Calculated properties

| Crystal | Space group | System | Theory | Share of the lattice thermal conductivity that is tunnelling between modes at 300 K by the Boltzmann equation in r2SCAN, with one element's mass changed [%] | Share of the heat-carrying phonons' scattering that is by four-phonon collisions at 300 K by the Boltzmann equation in r2SCAN, with one element's mass changed [%] | Free path beyond which half of the heat is carried at 300 K by the Boltzmann equation in r2SCAN, with one element's mass changed [nm] | Lattice thermal conductivity along a at 300 K by the Boltzmann equation in r2SCAN, with one element's mass changed [W/(m K)] | Lattice thermal conductivity along b at 300 K by the Boltzmann equation in r2SCAN, with one element's mass changed [W/(m K)] | Lattice thermal conductivity along c at 300 K by the Boltzmann equation in r2SCAN, with one element's mass changed [W/(m K)] |
|---|---|---|---|---|---|---|---|---|---|
| AgTa3O8 | P21/c | temperature: 300, mass of: Ag, mass: 23.0 | Boltzmann equation in r2SCAN, with Ag's mass set to 23 | 22.15 | 4.8 | 24.5 | 2.40 | 3.87 | 2.12 |